First-principles data

ilmenite-type zinc metatitanate (space group R-3, rhombohedral), +1% uniaxial strain along [0001], other dimensions held; rigid-ion Morse (force field); energy relative to the unstrained cell: 0.879 meV/atom; uniaxial stress, positive in tension: 2.661 GPa
stannite Cu2CdSnS4 (space group I-42m), +1% uniaxial strain along [110], other dimensions held; PET-OMat-S (machine-learned potential); energy relative to the unstrained cell: 0.704 meV/atom; uniaxial stress, positive in tension: 1.036 GPa
Mo3WTe8 (space group Imm2, orthorhombic), -1.6% uniaxial strain along [100]; r2SCAN+rVV10; energy relative to the unstrained cell: 2.734 meV/atom; uniaxial stress, positive in tension: -2.073 GPa
γ-trititanium pentoxide (space group C2/c, monoclinic), +4.5% shear strain between [010] and [100]; GFN1-xTB (tight binding); energy relative to the unstrained cell: 3.589 meV/atom; shear stress: 2.744 GPa